{"formula": "the transition state for diffusion of C into the Ru/Si-terminated CsCl-type RuSi(110) surface", "case": "1.4 C atoms/nm², between its most stable site up to 2.15 Å deep and that 2.15 to 4.3 Å deep", "xc": "rev-vdW-DF2", "maximum host-atom displacement [Å]": 0.49, "elastic energy of the host crystal [eV]": 1.71}
{"formula": "subsurface interstitial C under the Si-terminated NbSi2(10-12) surface", "case": "1.0 C atoms/nm², most stable site 2.15 to 4.3 Å deep", "xc": "rev-vdW-DF2", "maximum host-atom displacement [Å]": 0.34, "elastic energy of the host crystal [eV]": 1.27}
{"formula": "F absorbed interstitially just beneath the NiSi(111) surface with Ni/Si termination", "case": "axes b < a < c, the most weakly bound atom of an adsorbed layer of 5.2 F atoms/nm² (4 per cell), with the others left on the surface, most stable site up to 2.15 Å deep", "xc": "rev-vdW-DF2", "remark": "metastable, as a structure with another adatom moved lies lower", "Δr_max of the host atoms (due to all F in the cell) [Å]": 0.85, "energy cost of the host-lattice distortion caused by all F atoms in the cell together [eV]": 2.61}
{"formula": "atomic B on the ferromagnetic Co(0001) surface", "case": "2.1 B atoms/nm², most stable site", "xc": "rev-vdW-DF2", "maximum host-atom displacement [Å]": 0.07, "elastic energy of the host crystal [eV]": 0.09}
{"formula": "surface-bound atomic nitrogen on molybdenum (110)", "case": "1.8 N atoms/nm², most stable site", "xc": "rev-vdW-DF2", "maximum host-atom displacement [Å]": 0.11, "elastic energy of the host crystal [eV]": 0.17}
{"formula": "atomic H on the Al/Sc-terminated Al3Sc(111) surface", "case": "1.1 H atoms/nm², most stable site", "xc": "rev-vdW-DF2", "maximum host-atom displacement [Å]": 0.09, "elastic energy of the host crystal [eV]": 0.04}
{"formula": "atomic O on the Si-terminated tetragonal WSi2(112) surface", "case": "the most weakly bound atom of an adsorbed layer of 4.8 O atoms/nm² (4 per cell), with the others left on the surface, most stable site", "xc": "rev-vdW-DF2", "Δr_max of the host atoms (due to all O in the cell) [Å]": 0.46, "energy cost of the host-lattice distortion caused by all O atoms in the cell together [eV]": 1.54}
{"formula": "TS geometry for migration of atomic nitrogen into Ru(0001)", "case": "1.7 N atoms/nm², between its most stable site up to 2.15 Å deep and that 2.15 to 4.3 Å deep", "xc": "rev-vdW-DF2", "maximum host-atom displacement [Å]": 0.27, "elastic energy of the host crystal [eV]": 1.93}
{"formula": "Cl adsorbed on Al-terminated Al₃Ta(110)", "case": "1.4 Cl atoms/nm², most stable site", "xc": "rev-vdW-DF2", "maximum host-atom displacement [Å]": 0.09, "elastic energy of the host crystal [eV]": 0.06}
{"formula": "C penetration TS at RuAl(100) (Al-terminated)", "case": "1.4 C atoms/nm², between its most stable site up to 2.15 Å deep and that 2.15 to 4.3 Å deep", "xc": "rev-vdW-DF2", "maximum host-atom displacement [Å]": 0.90, "elastic energy of the host crystal [eV]": 2.51}
{"formula": "the transition state for diffusion of H into the Si-terminated IrSi(011) surface", "case": "axes b < a < c, 1.3 H atoms/nm², between its most stable site up to 2.15 Å deep and that 2.15 to 4.3 Å deep", "xc": "rev-vdW-DF2", "remark": "a whole plane shifted sideways, so it may depend on the slab's size", "maximum host-atom displacement [Å]": 0.46, "elastic energy of the host crystal [eV]": 0.37}
{"formula": "TS geometry for migration of atomic hydrogen into Pt(111)", "case": "2.1 H atoms/nm², between its most stable site up to 2.15 Å deep and that 2.15 to 4.3 Å deep", "xc": "rev-vdW-DF2", "maximum host-atom displacement [Å]": 0.12, "elastic energy of the host crystal [eV]": 0.28}
{"formula": "Ir(111) with subsurface interstitial N", "case": "the most weakly bound atom of an adsorbed layer of 10.3 N atoms/nm² (6 per cell), with the others left on the surface, most stable site up to 2.15 Å deep", "xc": "rev-vdW-DF2", "Δr_max of the host atoms (due to all N in the cell) [Å]": 0.72, "energy cost of the host-lattice distortion caused by all N atoms in the cell together [eV]": 2.82}
{"formula": "subsurface interstitial O under the Ni-terminated δ-Ni2Si(100) surface", "case": "axes b < a < c, the most weakly bound atom of an adsorbed layer of 5.7 O atoms/nm² (3 per cell), with the others left on the surface, most stable site up to 2.15 Å deep", "xc": "rev-vdW-DF2", "Δr_max of the host atoms (due to all O in the cell) [Å]": 0.98, "energy cost of the host-lattice distortion caused by all O atoms in the cell together [eV]": 2.63}
{"formula": "subsurface interstitial N under the Cu(100) surface", "case": "1.7 N atoms/nm², most stable site up to 2.15 Å deep", "xc": "rev-vdW-DF2", "maximum host-atom displacement [Å]": 0.31, "elastic energy of the host crystal [eV]": 0.54}
{"formula": "TS geometry for migration of atomic carbon into Rh(111)", "case": "1.8 C atoms/nm², between its most stable site up to 2.15 Å deep and that 2.15 to 4.3 Å deep", "xc": "rev-vdW-DF2", "maximum host-atom displacement [Å]": 0.26, "elastic energy of the host crystal [eV]": 1.39}